First-principles data

## SrBi2S4 (Cmcm)
MACE-MPA-0+D3(BJ) (machine-learned potential) results
Debye temperature from elastic constants: 226.1 K